Computed values

r2SCAN run on HfZrO4 (P21), (001) surface, 10.5 Å film (remark: doubtful: it includes the strain energy of another functional's geometry) finished: surface energy γ = 2.80 J m-2
WC run on HgMg3S3Se (11-20) (P3m1, #156), 10.3 Å slab (remark: doubtful: it includes the strain energy of another functional's geometry) finished: surface energy γ = 0.53 J m-2
PBE run on NiCu3 (Pmmm), (110) surface, 8.2 Å film (remark: doubtful: it includes the strain energy of another functional's geometry) finished: surface energy γ = 1.84 J m-2
PBE run on InN2Sc (010) (Pmmn, #59), 4.6 Å slab finished: surface energy γ = 0.94 J m-2
WC run on WC-type MoP (11-20), 8.0 Å slab (remark: doubtful: it includes the strain energy of another functional's geometry) finished: surface energy γ = 2.69 J m-2
r2SCAN run on cubic SrF2 (Fm-3m), (110) surface, 16.3 Å film finished: surface energy γ = 0.65 J m-2 [experimental value: SrF2 (fluorite, Fm-3m): surface energy = 0.42 J/m² (controlled cleavage)]
MACE-MPA-0+D3(BJ) (machine-learned potential) run on roquesite (CuInS2), (110) surface, 7.9 Å slab finished: surface energy γ = 0.67 J m-2
RPBE run on Ag2HgSr (001) (Cmcm, #63), 3.8 Å slab (remark: doubtful: it includes the strain energy of another functional's geometry) finished: surface energy γ = 0.70 J m-2
PET-OMat-S (machine-learned potential) run on AlTa (10-10) (R-3m, #166), 6.7 Å slab finished: surface energy γ = 1.72 J m-2
PET-OMat-S (machine-learned potential) run on Al2InSb3 (100) (I-4m2, #119), 4.4 Å slab finished: surface energy γ = 0.40 J m-2
PET-OMAD-S (machine-learned potential) run on BrCl3Mg2 (11-20) (P-6m2, #187), 8.6 Å slab finished: surface energy γ = 0.06 J m-2
PBE run on Ga2Al3P2As3 (R3m), (11-20) surface, 7.9 Å film (remark: doubtful: it includes the strain energy of another functional's geometry) finished: surface energy γ = 0.70 J m-2
r2SCAN run on α-Al3Y (0001), 4.6 Å slab (remark: doubtful: it includes the strain energy of another functional's geometry) finished: surface energy γ = 1.23 J m-2
PBE run on HfNi2Si2 (100) (I4/mmm, #139), 5.6 Å slab finished: surface energy γ = 2.21 J m-2
optB86b-vdW run on AsB3Sb2 (100) (Imm2, #44), 5.4 Å slab (remark: doubtful: it includes the strain energy of another functional's geometry) finished: surface energy γ = 1.45 J m-2
LDA run on LiPSiZr (100) (P4/nmm, #129), 3.5 Å slab finished: surface energy γ = 1.71 J m-2
PET-OMAD-S (machine-learned potential) run on PbS2Ta (11-20) (P63/mmc, #194), 8.4 Å slab finished: surface energy γ = 1.10 J m-2
PET-OMat-S (machine-learned potential) run on NiSn2Zn (10-10) (P-3m1, #164), 3.7 Å slab finished: surface energy γ = 0.69 J m-2
optB88-vdW run on rock-salt ScN (Fm-3m), (001) surface, 9.0 Å film (remark: doubtful: it includes the strain energy of another functional's geometry) finished: surface energy γ = 1.51 J m-2
PET-OMat-S (machine-learned potential) run on CoHfNiSi2 (100) (I-4m2, #119), 7.5 Å slab finished: surface energy γ = 2.18 J m-2
r2SCAN run on CaSb2 (Cmcm), (100) surface, 4.6 Å film (remark: doubtful: it includes the strain energy of another functional's geometry) finished: surface energy γ = 0.55 J m-2
EAM (force field) run on WMo2 (Cmmm), (010) surface, 20.0 Å film finished: surface energy γ = 2.46 J m-2
PBEsol run on Ge2PdPt (010) (Pmn21, #31), 5.8 Å slab (remark: doubtful: it includes the strain energy of another functional's geometry) finished: surface energy γ = 1.55 J m-2
PET-OMat-S (machine-learned potential) run on hexagonal Pd2Si (10-10), 16.7 Å slab finished: surface energy γ = 1.36 J m-2